{"formula": "Ru", "sg": "P63/mmc", "case": "(0001) cleavage through a layer of interstitial H, hydrogen sheet concentration 7.9/nm², equivalent to 1 in every 2 primitive planar cells, neutral supercell, split at an interlayer distance of 2.13 Å", "xc": "RPBE on rescaled r2SCAN geometries", "change in the relaxed work of separation per H atom (its segregation energy from the crystal to the new surface, negative if it embrittles) [eV]": -0.91, "relative change in the relaxed work of separation (from the pure crystal's) [%]": -23.1}